When the recoil ejection of H from the surface of Si(111), with one H on each top Si atom, then modified (added HF: 2.6 per nm²) (kick along the outward normal to the H atom, which has 1 H-Si bond to the surface and lies 1.44 Å below the highest atom, 1.15 nm² cell at 0 K, one trajectory after a recoil of 3.88 eV) is calculated with r2SCAN molecular dynamics, the net upward shift of the hydrogen atom 2.07 fs into the trajectory is 0.53 angstrom, the net upward shift of the hydrogen atom 4.73 fs into the trajectory is 1.05 angstrom, the net upward shift of the hydrogen atom 8.63 fs into the trajectory is 1.56 angstrom and the net upward shift of the hydrogen atom 14.07 fs into the trajectory is 2.04 angstrom.
We ran HSE on W on Zr's site in monoclinic ZrO2 (space group P21/c) and found that its shortest W–O bond length, q = -1 is 2.04 angstrom and its W dopant offset from the lattice site at q = -1 is 0.12 angstrom.
When an O atom (bonded to 2 Ga and 1 Zn at 1.79 to 1.95 Å) in amorphous GaZnO_x (Ga/Zn = 1/1) (no defects, quench #1) is calculated with r2SCAN with semicore states (remark: such values missed their lab check; a learned potential made the glass), the C_Q (e²qQ/h) of ¹⁷O is 5.26 MHz.
When the reaction C2H2(g) → C2H2* (addition to dangling bonds; one C atom bonds to the bare site) at a bare C atom on otherwise H-covered 4H-SiC(000-1) (with an H-terminated C neighbour, 0.98 nm² supercell) is calculated with rev-vdW-DF2//r2SCAN+rVV10 (remark: r2SCAN+rVV10 missed its lab check on barriers), the transition-state energy relative to the adsorbed state is 0.17 eV, the ETS relative to separated reactants is -0.06 eV and the backward reaction barrier is 1.22 eV.
When trigonal Nb2C (space group #164) (DFT-r2SCAN optimised crystal structure) is calculated with r2SCAN + spin-orbit coupling + Boltzmann transport with a constant relaxation time (remark: the same calculation in r2SCAN missed its lab check on Hall coefficients for a constant mean free path; the lattice has imaginary phonons at 295 K in one or more functionals), the ordinary RH (B ∥ a, B → 0, 295 K) is -38.3 ×10⁻¹⁰ m³/C, the ordinary Hall resistivity per unit field ρH/B at 295 K for weak B along c (negative for electron-like conduction) is -27.7 ×10⁻¹⁰ m³/C and the ordinary RH at 295 K (low-field limit, directional average, negative if electron-like) is -34.8 ×10⁻¹⁰ m³/C.
When Br-doped Ti(0001) (one substitutional Br in the topmost layer) (Br shifts off the site during geometry optimization) is calculated with BEEF-vdW on rescaled rev-vdW-DF2 geometries (remark: the same calculation in rev-vdW-DF2 missed its lab check on pure metals; magnetic, but relaxed without spin; metastable, as the impurity lies lower away from the site), the substitution energy of Br for Ti (Br referenced to gas-phase HBr minus ½ H2, Ti to solid Ti) is -2.01 eV and the segregation energy ΔE_seg referenced to a like site 4.5 Å beneath the surface (negative values favour this site) is -3.10 eV.
When adsorbed CH3I on Al/Ni-terminated NiAl(110) is calculated with r2SCAN+rVV10//rev-vdW-DF2 (remark: the same calculation in rev-vdW-DF2 missed its lab check), the adsorption energy ΔE_ads (exothermic negative) is -0.58 eV and the formation energy E_f with respect to gaseous CH4, HI and H2 is 0.16 eV.
When the reaction O-H* + PH3 → O-PH2* + H2 on amorphous Al2O3 with 7.2 OH/nm² (surface cell area 1.11 nm², p = 10 Pa) is calculated with transition-state theory on ωB97M-V//r2SCAN+rVV10 (remark: r2SCAN+rVV10 missed its lab check on sticking probabilities; includes a surface proton's move; one patch of a glass that a learned potential made; other bonds change too; the slab has a lower form), the Arrhenius activation energy referenced to the adsorbed state at 250 °C is 2.39 eV and the common logarithm of the forward reaction rate coefficient (per second, from the adsorbed state) at 250 °C is -12.1.
We ran B3LYP-D4/C-PCM on the intermediate in the aqueous cleavage of the Si-C bond of Si(CH2SiH3)F2-CH2SiH3 (a cluster model of SiC or SiCO) by HF (3 further explicit waters, etchant at 1 mol/L, associative path; at this point: adduct) and found that its length of the Si–C bond to the leaving group is 1.871 angstrom.
When Al(hfac) adsorbed on Cu(111) (hfac: hexafluoroacetylacetonate) is calculated with r2SCAN+rVV10//rev-vdW-DF2 (remark: the same calculation in rev-vdW-DF2 missed its lab check), the E_form (ref. Al(s), H2O(g), CH4(g), HF(g), H2(g)) is 8.05 eV.
We ran HSE on Br interstitial migration in cubic diamond (C) (path: the lowest for long-range travel, charge +1) (remark: the same calculation in r2SCAN missed its lab check) and found that its lowest principal value of the migration dipole tensor, P_saddle − ⟨P_ground⟩ with the ground state averaged over its orientations (positive when it dilates the lattice) is -32.2 eV, its intermediate principal component of the activation elastic dipole, saddle point minus orientation-averaged ground state (positive if it expands the crystal) is -18.7 eV and its largest principal value of the saddle-point elastic dipole tensor relative to the orientationally averaged ground-state dipole tensor (positive for lattice expansion) is 52.9 eV.
We ran HSE on Na interstitial migration in rutile SnO2 (space group #136) (path: the lowest for long-range travel along one line, charge +1) (remark: not checked against measurements) and found that its lowest principal value of the migration dipole tensor, P_saddle − ⟨P_ground⟩ with the ground state averaged over its orientations (positive when it dilates the lattice) is 0.4 eV, its intermediate principal component of the activation elastic dipole, saddle point minus orientation-averaged ground state (positive if it expands the crystal) is 1.5 eV and its largest principal value of the saddle-point elastic dipole tensor relative to the orientationally averaged ground-state dipole tensor (positive for lattice expansion) is 1.5 eV.